Computed values

- clean Cu(100), surface Cu atom (bonded to 8 Cu, and to N of the adsorbate; 0.1 Å above the adsorbate-free surface's top heavy atom) beside intact adsorbed aniline, surface coverage 0.99 nm⁻²: r²SCAN ΔSCF on r²SCAN+rVV10 geometries (remark: its lab check passed, but had no case like this) core-level Cu 2p3/2 binding energy (from the Fermi level, calibrated to one measured line) 932.49 eV, core-level Cu 2p3/2 binding-energy shift (relative to the substrate's own line) -0.31 eV, initial-state part of the Cu 2p3/2 shift (relative to the substrate's own line) -0.48 eV, final-state (screening) part of the Cu 2p3/2 shift (relative to the substrate's own line) 0.17 eV